Calculated properties

PtNi3O6 (R3)
functional: r2SCAN+rVV10
hole mass (harmonic mean over directions): 1.901 m_e
largest spin moment on one atom: 1.602 μB

ordered CaZr₀.₅Ti₀.₅N₂ (P4mm, No. 99)
functional: LDA
hole mass (harmonic mean over directions): 0.477 m_e

AuPO₄ (I-4, No. 82)
functional: r²SCAN
remark: doubtful: two programs disagree under PBEsol
hole mass (harmonic mean over directions): 3.128 m_e

BeTlAlSe₄ (I-4, No. 82)
functional: mBJ
hole mass (harmonic mean over directions): 0.465 m_e

CsKPdICl₃ (Pm, No. 6)
functional: PBEsol
remark: doubtful
hole mass (harmonic mean over directions): 1.859 m_e

CsRbTeF₆ (P3, No. 143)
functional: vdW-DF3-opt1
remark: doubtful: it relaxed to a cell whose proportions differ from the given one's by over 8%
hole mass (harmonic mean over directions): 3.300 m_e

SnZn₃SSe₃ (P3m1, No. 156)
functional: vdW-DF2
hole mass (harmonic mean over directions): 0.427 m_e

Cu2GeO2 (C2/c)
functional: WC
remark: doubtful
hole mass (harmonic mean over directions): 0.907 m_e

KNaCdTe₂ (I-4m2, No. 119)
functional: r²SCAN
hole mass (harmonic mean over directions): 0.591 m_e

BaAl₂PbO₆ (R-3, No. 148)
functional: r²SCAN
hole mass (harmonic mean over directions): 1.599 m_e

ordered AlAs₀.₅Sb₀.₅ (P-4m2, No. 115)
functional: LDA
hole mass (harmonic mean over directions): 0.194 m_e
shear modulus (Hill average): 35.20 GPa
Young's modulus (Hill average): 89.31 GPa
elastic constant C11: 118.5 GPa
elastic constant C12: 26.55 GPa

Mg₃Zn₃S₂Se₄ (Cm, No. 8)
functional: PBEsol
hole mass (harmonic mean over directions): 0.466 m_e
shear modulus (Hill average): 20.84 GPa
Young's modulus (Hill average): 55.91 GPa
Poisson's ratio (Hill average): 0.341
longitudinal speed of sound in a polycrystal: 4.713 km/s

Ba₂CdO₃ (P-3m1, No. 164)
functional: PBEsol
hole mass (harmonic mean over directions): 0.935 m_e
elastic constant C11: 112.5 GPa
elastic constant C12: 95.01 GPa
elastic constant C13: 66.20 GPa
elastic constant C33: 140.3 GPa
elastic constant C44: 34.43 GPa

NaBe₄As₃ (R-3m, No. 166)
functional: PBEsol
hole mass (harmonic mean over directions): 0.317 m_e
shear modulus (Hill average): 41.96 GPa
Young's modulus (Hill average): 102.4 GPa
elastic constant C11: 156.4 GPa
elastic constant C12: 38.54 GPa

CsZnInBr₄Cl₂ (C2, No. 5)
functional: LDA
remark: doubtful
hole mass (harmonic mean over directions): 1.504 m_e

ordered MoS₀.₅Se₀.₅Te (R3m, No. 160)
functional: TASK
hole mass (harmonic mean over directions): 0.979 m_e

ordered Sr₀.₂₅Ca₀.₇₅S (P4/mmm, No. 123)
functional: mBEEF
hole mass (harmonic mean over directions): 0.607 m_e

Cs₂Cd₂SSe₂ (C2/m, No. 12)
functional: mBEEF
remark: doubtful
hole mass (harmonic mean over directions): 0.946 m_e

SrN₃I (P2₁/m, No. 11)
functional: BEEF-vdW
remark: doubtful
hole mass (harmonic mean over directions): 0.955 m_e

ordered Al₁.₅In₀.₅SiS (C2, No. 5)
functional: r²SCAN
remark: doubtful
hole mass (harmonic mean over directions): 0.655 m_e

CsNbCl₆ (R-3, No. 148)
functional: PBEsol
remark: doubtful: two programs disagree under PBEsol
hole mass (harmonic mean over directions): 2.317 m_e
longitudinal speed of sound in a polycrystal: 2.385 km/s
transverse speed of sound in a polycrystal: 1.330 km/s
elastic Debye temperature: 144.6 K

Zn₂Hf₂SO₅ (P1, No. 1)
functional: PBEsol
remark: doubtful
hole mass (harmonic mean over directions): 1.327 m_e

SrPbNb₂O₈ (C2/m, No. 12)
functional: r²SCAN
remark: doubtful
hole mass (harmonic mean over directions): 1.860 m_e

KLi₅F₆ (C2/m, No. 12)
functional: mBJ
remark: doubtful
hole mass (harmonic mean over directions): 6.589 m_e

ScAlO₃ (R3c, No. 161)
functional: r2SCAN+D3(BJ)
hole mass (harmonic mean over directions): 1.128 m_e
highest zone-centre vibration of the computed cell: 730.8 cm⁻¹

ordered Sc₀.₆In₀.₄N (Immm, No. 71)
functional: r²SCAN
hole mass (harmonic mean over directions): 0.459 m_e
shear modulus (Hill average): 127.3 GPa
Young's modulus (Hill average): 315.5 GPa
Poisson's ratio (Hill average): 0.239
longitudinal speed of sound in a polycrystal: 7.845 km/s

ordered Sc₀.₅In₀.₅N (Pmma, No. 51)
functional: r²SCAN
hole mass (harmonic mean over directions): 0.750 m_e

CaFe₂S₄ (I4/m, No. 87)
functional: MS-PBEl
hole mass (harmonic mean over directions): 1.269 m_e
largest spin moment on one atom: 3.425 μB

ordered Mg₀.₅Cd₀.₅GeP₂ (I-4, No. 82)
functional: LDA
hole mass (harmonic mean over directions): 0.249 m_e

Ag₂HgGeSSe₃ (Cm, No. 8)
functional: HLE16
hole mass (harmonic mean over directions): 1.069 m_e

ordered Ga₀.₅Al₀.₅As₀.₇₅Sb₀.₂₅ (Fmm2, No. 42)
functional: HISS
hole mass (harmonic mean over directions): 0.199 m_e

Mg2ZnHgS4 (P-42m)
functional: PBEsol
hole mass (harmonic mean over directions): 0.487 m_e
shear modulus (Hill average): 20.25 GPa
Young's modulus (Hill average): 54.85 GPa
elastic constant C11: 79.65 GPa
elastic constant C12: 56.41 GPa